Simulation summary

With ωB97M-V//ωB97X-D3(BJ), we obtain for gaseous LiH (name: lithium hydride) (remark: more diffuse functions might bind the anion more) a change in anion energy upon geometry optimization from the neutral structure of -0.02 eV. With optB88-vdW//rev-vdW-DF2, we obtain for AlH(CH3)2_ads → Al(CH3)2_ads + H_ads on aluminum-terminated Al3Ta(110) (remark: the same calculation in rev-vdW-DF2 missed its lab check; the top lies below the separated reactants or products) an activation barrier relative to the adsorbed reactant of 0.45 eV and an ETS relative to the gas-phase reactant of -1.20 eV. With RPBE ΔSCF on r2SCAN+rVV10 geometries, we obtain for a C atom (bonded to H, O and 2 C) of intact adsorbed AlMe2(OiPr) on bare TiN(100) (coverage 0.86 per nm²) (remark: not checked against measurements; the hole is probably overscreened in this small cell) a core-level C 1s binding-energy shift (relative to C bonded to H, O and 2 C in gaseous AlMe2(OiPr), after adding the adsorbate-free surface's work function) of -1.46 eV. With ωB97M-V//ωB97X-D3(BJ), we obtain for gaseous Co(CO)4 (name: tetracarbonylcobalt) (remark: a ground state's spin is unsure) a cation relaxation energy (E_relaxed − E_neutral geometry) of -0.85 eV. Calculations on the etch step (*CH2)(*O)2SiF + HCl(g) → (*CH2)(*O)SiClF + *OH (HCl breaking the Si-O back bond; CH2 in place of one of the site's O neighbours) on α-cristobalite SiO2(101) slab terminated by 4.9 single Si–OH groups per nm² of surface (1.63 nm² slab model) with transition-state theory on HSE06-D3(BJ)//r2SCAN+rVV10 with a CCSD(T) cluster correction (remark: r2SCAN+rVV10 missed its lab check on barriers) yield a base-10 logarithm of the reaction rate in s⁻¹ per unoccupied site, starting from the gaseous reactant at 1 Torr and 25 °C of -22.1, a base-10 logarithm of the reaction rate in s⁻¹ per unoccupied site, starting from the gaseous reactant at 1 Torr and 250 °C of -11.6, a base-10 logarithm of the reaction rate in s⁻¹ per unoccupied site, starting from the gaseous reactant at 1 Torr and 600 °C of -6.0, a common logarithm of the rate coefficient in s⁻¹ for crossing the barrier from the adsorbed state at 25 °C of -17.4, a common logarithm of the rate coefficient in s⁻¹ for crossing the barrier from the adsorbed state at 250 °C of -4.7 and a common logarithm of the rate coefficient in s⁻¹ for crossing the barrier from the adsorbed state at 600 °C of 2.0. Calculations on GaPtHf (space group P-62c, hexagonal) (r²SCAN geometry) with DFT-HSE06 yield a ballistic conductance per unit area across the (0001) plane of 0.244 ×10¹⁵ S/m², a ballistic conductance per unit area across the (10-10) plane of 0.102 ×10¹⁵ S/m², a ballistic conductance per unit area across the (11-20) plane of 0.106 ×10¹⁵ S/m² and a ballistic conductance per unit area across the (10-11) plane of 0.181 ×10¹⁵ S/m². Calculations on Ni2CaP2 (space group I4/mmm, tetragonal) with TASK (remark: not checked against measurements) yield a ballistic conductance per unit area across the (001) plane of 0.664 ×10¹⁵ S/m², a ballistic conductance per unit area across the (100) plane of 0.573 ×10¹⁵ S/m², a ballistic conductance per unit area across the (110) plane of 0.567 ×10¹⁵ S/m², a ballistic conductance per unit area across the (101) plane of 0.593 ×10¹⁵ S/m², a ballistic conductance per unit area across the (111) plane of 0.572 ×10¹⁵ S/m² and an orientation-averaged ballistic conductance per unit area of 0.611 ×10¹⁵ S/m². Calculations on H2 adsorbed on Al-terminated θ-CuAl2(001) precovered with 15.7 Al per nm² (lateral cell area: 1.46 nm²) with rev-vdW-DF2 (remark: a stray imaginary mode, so a lower structure may lie near) yield a Bader charge on the adsorbate (net) of -0.02 e, a work function change upon adsorption, ΔΦ of -0.01 eV and a highest adsorbate normal-mode frequency (harmonic approximation) of 4266 1/cm.